Task: estimate the ωB97M-V//r2SCAN+rVV10 result for adsorbed WF₆ on amorphous SiO₂ at an OH coverage of 4.1 groups per nm² (not dissociated, surface concentration 0.69E14 cm-2) (remark: the same calculation in r2SCAN+rVV10 missed its lab check; one small patch, and a learned potential made the glass; the surface is metastable, as it has a lower form; at best metastable, as a reacted form is lower in r2SCAN+rVV10).
Answer: E_ads (negative for stable adsorption) -0.55 eV